{"compound": "Ga16Al15Si2As31", "space_group": "R3m", "method": "r²SCANh", "atomic volume [A^3/atom]": 22.6}
{"compound": "BeGaSiN₃", "space_group": "P2₁", "method": "a calculation of effective masses (r²SCAN on HSE06's structure, without spin-orbit coupling)", "remark": "or more", "hole effective mass in the heaviest direction [m_0]": 50}
{"compound": "Pb₁₄GdAgS₁₆", "space_group": "R3̄m", "method": "r²SCAN+rVV10", "computed bandgap energy [eV]": 0.62}
{"compound": "Zr₉N₁₁", "space_group": "P2/m", "method": "r2SCAN", "atomic volume [A^3/atom]": 14.1}
{"compound": "CaCdTe₂", "space_group": "R3̄m", "method": "r²SCAN+rVV10", "atomic volume [A^3/atom]": 30.0}
{"compound": "LiNiVO₄", "space_group": "P4₁22", "method": "r2SCAN", "magnetic moment [μB/atom]": 0.00}
{"compound": "CsSn₂Nb₃O₁₀", "space_group": "Pmc2₁", "method": "r2SCAN", "formation energy [eV per atom]": -2.44}
{"compound": "MgPdWO₆", "space_group": "P312", "method": "DD-RSH-CAM with spin-orbit coupling", "computed Eg^dir − Eg (DD-RSH-CAM) [eV]": 0.07}
{"compound": "Na5InC12(BH4)2", "space_group": "P21/m", "method": "r²SCAN+rVV10", "bulk elastic modulus [GPa]": 60}
{"compound": "CaV7O8", "space_group": "Fm-3m", "method": "r²SCAN+U", "computed bandgap energy [eV]": 1.90}
{"compound": "Zr₂Si₂AsTe", "space_group": "P4mm", "method": "r2SCAN", "atomic volume [A^3/atom]": 19.6}
{"compound": "Rb3RhIrI9", "space_group": "P-6m2", "method": "vdW-DF-cx", "formation energy [eV per atom]": -0.74}